NbAs (space group I41md), slip by [1-10] on (001), between atomic planes 1.97 Å apart by LDA on r2SCAN geometries (remark: not checked against measurements) -> unstable stacking fault energy γ_usf with in-plane relaxation also allowed 1570 mJ/m²
a-InGaZnO4 at a low density of 5.53 g/cm³, In atom (bonded to 5 O; 3.46 Å from the defect) at an O vacancy holding one H (charge -1; as H on metal; the missing O was bonded to 1 In and 2 Ga; nearest metals Ga at 1.6 Å, In at 2.1 Å, Ga at 2.5 Å, Zn at 3.4 Å and In at 3.5 Å) by HSE06 on r2SCAN geometries (remark: such values missed their lab check, which had only other elements; a learned potential made the glass; metals trap two of the electrons, and in HSE06 such forms are almost never as stable as charge +1; includes a lasting rearrangement of the glass) -> QCC C_Q for In-115 295 MHz
gas-phase dissociative electron attachment e⁻ + Si(OH)(OMe)2 → Si(OH)(OMe) + OCH3⁻ by B2GP-PLYP-D3(BJ)//ωB97X-D3(BJ) (remark: not checked against measurements) -> 0 K thermochemical threshold energy 1.36 eV
MoN (space group Pnma) by r2SCAN -> lattice constant a 5.625 Å, lattice parameter b 2.857 Å, cell parameter along the c axis 5.024 Å
antipolar Pbca phase of HfO2 with Al substituted on 6.25% of the cation sites and 1.56% of the O sites vacant for charge compensation, clamped to the polar phase's (111) plane at +1% biaxial strain, in its own lowest orientation, one quasi-random Hf30Al2O63 cell by HSE06 on r2SCAN+rVV10 geometries (remark: not checked against measurements) -> computed band gap Eg (counting any defect levels) 5.47 eV
a-Al2O3 (7.2 OH/nm²), reaction C6H6O3P* + H* → C6H6 + HO3P* at a full inhibitor layer of phenylphosphonic acid (bound by PhPO3H2 + OH* → PC6H6O3* + H2O; 3.6 per nm²), 1.11 nm² cell by transition-state theory on HSE06-D3(BJ)//r2SCAN+rVV10 (remark: r2SCAN+rVV10 missed its lab check on layers' densities and losses; one patch of a glass that a learned potential made; the slab has a lower form) -> activation energy from the local Arrhenius slope for gaseous product desorption at 250 °C 0.49 eV, lg(k_des/s⁻¹) for gaseous product desorption, T = 250 °C 10.2
SiMe3(OEt) adsorbed on amorphous SiO2 with 4.1 Si-CH3 per nm², coverage 0.69 per nm², intact by HSE06-D3//r2SCAN+rVV10 (remark: not checked against measurements; one small patch, and a learned potential made the glass) -> Ead (negative values indicate attraction to the surface) -0.68 eV
bare Pt(111), one impact of a neutral 4 eV Xe atom, incident at 45° from the normal, on a line that passes 1.09 Å from Pt at the top and 1.00 Å from Pt at the top, slab at 0 K, depths below the host's highest atom, negative above it by r2SCAN molecular dynamics (remark: one trajectory, not a mean) -> potential energy change at 1.3 fs -0.06 eV, potential energy change at 27.2 fs -0.10 eV, potential energy change at 53.7 fs -0.12 eV, potential energy change at 80.2 fs -0.02 eV, potential energy change at 107.4 fs 0.34 eV, potential energy change at 136.6 fs 1.37 eV
dissociation of adsorbed CH2CHCH into adsorbed CHCHCH and H on the Ni/Si-terminated NiSi(111) surface by r2SCAN+rVV10//rev-vdW-DF2 (remark: not checked against measurements) -> ΔE_rxn (species adsorbed separately) -0.37 eV
4H-CSi (space group P6_3mc), V_C–Ti_Si center, on the hexagonal site of C and the quasi-cubic site of Si, net spin 1 μB at charge +1 and 0 μB at charge 0 by HSE06 (remark: the spin is unsure; such values missed their lab check) -> photoluminescence linewidth at 0 K for recombination of a conduction-band electron with the defect in charge state +1 0.38 eV, spectral width of the emission at T = 0 K (h⁺ capture, initial q = 0) 0.38 eV
interstitial H in amorphous In-Ga-Zn oxide (In:Ga:Zn = 2:1:2), charge -1, with H bonded to In at 1.80 Å, and 2.58 Å from the nearest O by r2SCAN (remark: a learned potential made the glass; this method's wavenumbers just missed their lab check) -> highest harmonic wavenumber of H 1508 cm^-1, Bader charge of H -0.44 e
gaseous LaS, name: lanthanum monosulfide by ωB97X-D3(BJ) -> vibrational zero-point energy 0.031 eV, harmonic frequency ωe 496 cm^-1
short-circuited VN(111)/HfO2(111)/VN(111) capacitor with a ferroelectric Pca2_1 film and N-terminated electrodes, 6 cation planes thick, rock-salt VN strained to fit the film, abrupt single-domain model, polarization counted from cubic fluorite by r2SCAN+rVV10 (remark: not checked against measurements; the electrode is strained by up to 7.3%; an electrode reconstructed) -> out-of-plane zero-field polarization of the structure at the film center, relative to cubic fluorite 34.2 μC/cm², out-of-plane lattice strain in the center of the film relative to bulk under the same in-plane strain -0.1 %
the aqueous cleavage of the Si-Si bond of Si(OH)3-SiH2OH (a cluster model of silicon) by HF2⁻, 3 further explicit waters, etchant at 1 mol/L, associative path by PBE0-D3(BJ)/SMD//B3LYP-D4 (remark: this method missed its lab check) -> Gibbs free energy of the reactant complex relative to the separated reactants at 25 °C -2.1 kJ/mol, relative Gibbs energy of TS1 (Si-F bond forming and H transfer, 25 °C, separated reactants taken as zero) 37.8 kJ/mol, ΔG of the first intermediate (adduct) vs. separated reactants at 25 °C 28.0 kJ/mol, G_rel of the second TS (Si–Si bond rupture, 25 °C, zero at the isolated reactants) 65.6 kJ/mol, free energy of intermediate 2, with the bond cleaved and a new group on the centre, relative to the isolated reactants at 25 °C 37.1 kJ/mol, Gibbs energy ΔG of transition state 3 (involving 2 hydrogen transfers) at 25 °C referenced to the reactants at infinite separation 39.5 kJ/mol
AlIr (space group Pm-3m), free-standing wire, 0.57 nm across and running along [110],, 8 atoms per repeat, as Al4Ir4 by r2SCAN (remark: not checked against measurements) -> energy per atom relative to the bulk crystal at 0 K 1.710 eV atom⁻¹, effective surface energy γ_eff at 0 K (excess energy per nominal area) 2.90 J m⁻²
ZrO2:Sc (Pca2₁, 6.25% cation-site substitution, 1.56% of O sites vacant for charge balance), (111) film at 0% biaxial strain, one quasi-random Zr30Sc2O63 cell by r2SCAN+rVV10 (remark: not checked against measurements) -> computed band gap Eg (counting any defect levels) 3.79 eV
bare Mo(110) surface, ordered monolayer of the alkyne C6H10 (R-C≡CH → RCC* + ½ H2, R = butyl), 4.09 molecules per nm², 2 per cell by rev-vdW-DF2 (remark: not checked against measurements) -> grafting energy per molecule from the vapour onto the ungrafted surface (favourable when negative) -3.63 eV, area-normalised energy of reaction between the uncoated substrate and the vapour (negative when exothermic) -14.8 eV/nm², work function of the surface without the monolayer 4.84 eV
the gas-phase abstraction TiI4 + H → TiI3 + HI by CCSD(T)//ωB97X-D3(BJ) (remark: the same calculation in ωB97M-V missed its lab check on transition metals' reaction enthalpies) -> enthalpy change from reactants to products at 298 K -49.8 kJ/mol
gas-phase protolysis Pt(CH3)2(cod) + HCl → Pt(CH3)(cod)Cl + CH4, cod: 1,5-cyclooctadiene by r2SCAN-D4//ωB97X-D3(BJ) (remark: the same calculation in ωB97M-V missed its lab check on activation energies) -> enthalpy barrier at 298 K with respect to the free reactants on the singlet potential energy surface 29.7 kJ/mol
gadolinium and niobium co-doped tetragonal-phase Hf0.5Zr0.5O2 (P42/nmc), at 12.5% and 12.5% of cation sites, respectively, stress-free, one quasi-random Hf12Zr12Gd4Nb4O64 cell by PBEsol (remark: the same calculation in r2SCAN+rVV10 missed its lab check) -> average clamped static dielectric constant 38.6, minimum principal static dielectric constant (clamped, constant strain) 24.4, intermediate principal static dielectric constant at constant strain 43.8, greatest principal value of the static relative permittivity tensor at zero strain change 47.8
In-Ga-Zn oxide (amorphous, 2:1:3 metal atomic ratio), O atom (bonded to 1 Ga and 3 Zn; 3.37 Å from the defect) at interstitial H (charge +1; as a hydroxyl; nearest metals Zn at 2.5 Å, Zn at 2.5 Å, In at 2.7 Å, Zn at 2.7 Å and In at 3.0 Å) by HSE06 on r2SCAN geometries (remark: such values missed their lab check; a learned potential made the glass; the sign means little, as η is near 1) -> ¹⁷O C_Q -2.21 MHz
free pair of neutral titanium and nickel atoms, lowest electronic state found, relative to the separate atoms by scalar-relativistic CCSD(T) (remark: not checked against measurements; less sure, as one determinant describes the pair poorly) -> E_int at R = 1.8 Å -0.978 eV
a Ga dangling bond (backed by three N) near the interface of Si3N4 on the polar faces of GaN, 0.6 Å into the GaN from interface 1, the Ga face, (0001), of GaN against Si3N4, total charge 0, reaction: Ga-H + H′2 → Ga-H′ + HH′ by r2SCAN (remark: one path at one site in one model; not checked against measurements) -> activation energy of the forward reaction 1.17 eV, reverse reaction barrier 1.17 eV, reaction energy ΔEr (EFS − EIS) 0.00 eV
the reaction cyclo[C(CHC)CH(O)CCHCHCH]* + O* → cyclo[C(CHC)CCHCHCCH(O)]* + OH* on Ru(10-15) by harmonic transition-state theory on rev-vdW-DF2 (remark: this method missed its lab check on barriers) -> log10 k_fwd (s⁻¹ per site, unit coverages) at 200 °C -4.4, log10 k_fwd (s⁻¹ per site, unit coverages) at 300 °C -1.4, log10 k_fwd (s⁻¹ per site, unit coverages) at 400 °C 0.8, 300 °C reverse rate constant per site at unit coverages, log10(k/s⁻¹) 2.4